First-principles data

According to DD-r²SCANH with spin-orbit coupling, orthorhombic strontium protactinium oxide SrPa2O6 (space group Immm) has a calculated energy gap of 4.92 eV.
At the DFT-r2SCAN level, monoclinic sodium manganese fluoride NaMnF4 (space group C2/m) shows a calculated energy gap of 1.90 eV.
At the DFT-HSE06 level, triclinic KHB2O4 (space group P1) shows a calculated energy gap of 6.20 eV.
According to an optimally tuned hybrid with spin-orbit coupling, spinel MgIn2Se4 has a calculated energy gap of 2.06 eV.
At the DFT-HSE06 level, cubic cesium copper titanium sulfide CsCu3TiS4 (space group P-43m) shows a calculated energy gap of 2.63 eV.
At the DFT-HSE06 level, orthorhombic TiO(SO4) (space group Pnma) shows a calculated energy gap of 3.77 eV.
According to HSEsol, monoclinic niobium sulfide NbS4 (space group C2/m) has a calculated energy gap of 1.71 eV.
At the DFT-r2SCAN level, orthorhombic scandium niobium nickel silicide ScNbNi2Si2 (space group Pmn2_1) shows a calculated energy gap of 0.00 eV.
At the DFT-HSE06 level, β-Li2TiO3 (space group C2/c) shows a calculated energy gap of 4.86 eV.
According to HSEsol, rhombohedral Sr2PI (space group R-3m) has a calculated energy gap of 2.21 eV.
According to DFT-HSE06, hexagonal Sc2CF2 (space group P6_3mc) has a calculated energy gap of 1.84 eV.
At the DFT-r2SCAN level, rhombohedral B2O3 (space group R3m) shows a calculated energy gap of 7.20 eV. When B2O3 (amorphous) is measured, the optical gap is 7.2 eV (UV absorption edge).